formula & space group & system & theory & remark & result \\
\hline
tetragonal Ti4VN4 & I4/m, no. 87 & substitutional Mo on the vanadium site (Mo_V), 1 in 4 & r2SCAN & doubtful: it includes the strain energy of another functional's geometry & substitution energy E_sub 0.83 eV \\
hexagonal Nb3Te4 & P63/m, no. 176 & substitutional Pb on the Nb site (Pb_Nb), 1 in 12 & r2SCAN & - & lattice parameter c 3.770 Å; ⟨d⟩ from the doped site to its 8 NNs 3.185 Å; lattice volume change on a per-atom basis 5.848 % \\
SrCaO4 & C2/m & - & PBEsol & - & hole eff. mass (directional harmonic avg.) 1.256 m₀; Hill shear modulus 34.31 GPa; E_Hill 89.98 GPa; ν_H 0.311; polycrystalline P-wave velocity 5.649 km s⁻¹ \\
orthorhombic ordered Ti5Ge1.5Si1.5 & Amm2, no. 38 & substitutional As on the Si site (As_Si) (site 2 of 2), 1 in 6 & HSE06 & - & electronic DOS in a window of about ±0.4 eV centered on the Fermi energy 0.437 states/eV per atom \\
tetragonal CaPt4Ge2 & P42/mnm, no. 136 & (001) face, 7.9 Å film & HSE06 & - & electronic DOS in a window of about ±0.2 eV centered on the Fermi energy 0.329 states/eV per atom \\
Hf2Te3Se3 & Pm & - & rVV10 & - & volumetric mass density 7.416 g/cc; mean nearest-neighbour distance 2.759 Å; a-axis lattice constant 5.706 Å; length of lattice vector b 3.839 Å; lattice parameter c 10.01 Å; β (conventional cell) 94.54 degrees \\
monoclinic LiAuP2 & Cc, no. 9 & neutral antisite Li on the P sublattice (Li_P) (5-fold site), 32-atom cell & PBEsol & - & theoretical energy separation between the highest filled and lowest empty states 0.124 eV \\
tetragonal SbH4I & P4/nmm, no. 129 & - & HSE06+D3 & doubtful: the differences between the cells may be largely numerical noise or rounding & Hill shear modulus 7.50 GPa; E_Hill 19.31 GPa; single-crystal elastic constant C11 23.98 GPa; single-crystal elastic constant C12 6.38 GPa; single-crystal elastic constant C13 13.10 GPa; single-crystal elastic constant C33 25.79 GPa \\
trigonal Rh2Al3 & P-3m1, no. 164 & neutral Rh self-interstitial (Rh_i), 30-atom cell & SG4 & - & electronic DOS in a window of about ±0.4 eV centered on the Fermi energy 0.396 states/eV per atom \\
orthorhombic KLi2As & Pmmn, no. 59 & substitutional Zn on the Li site (Zn_Li), 1 in 32 & PET-OMat-S (machine-learned potential) & - & substitution energy E_sub 0.66 eV \\
Ag2SiTe3 & Imm2 & (010) surface, 6.5 Å film & LDA & - & surface formation energy 0.33 J/m^2 \\
tetragonal ordered InP0.5Sb0.5 & I-42d, no. 122 & (110) face, 4.4 Å film & r2SCAN+D3(BJ) & - & ionization potential 5.26 eV \\